Computed values

transition structure for gas-phase ligand exchange, Ir(CH2CHCH2)(CO)3 + SiH3N(CH3)2 → Ir(N(CH3)2)(CO)3 + SiH3CH2CHCH2, singlet-state reaction
functional: ωB97X-D3(BJ)
Ir-C distance (breaking bond): 2.28 Å
bond order (Mayer) of the Ir–C bond undergoing cleavage: 0.62
Si-N distance (breaking bond): 1.91 Å
bond order (Mayer) of the Si–N bond undergoing cleavage: 0.70
Ir···N separation in the nascent bond: 2.16 Å
Mayer bond order of the incipient Ir···N bond: 0.47

the gas-phase ligand exchange Ir(CH2CHCHCH2)Cp + Al(CH3)3 → Ir(CH2CHCHCH2)(CH3) + Al(CH3)2Cp
functional: ωB97X-D3(BJ)
Ir-C bond length in the first product (bond formed by the reaction): 2.04 Å
Mayer bond order between the newly bonded Ir and C atoms in the first product: 0.96
q_Hirshfeld(Ir) in product 1: 0.18 e
Al-C distance (new bond, second product): 2.26 Å
BO_Mayer(Al–C) of the new bond in product 2: 1.88
Hirshfeld partial charge q(Al) in the second product: 0.50 e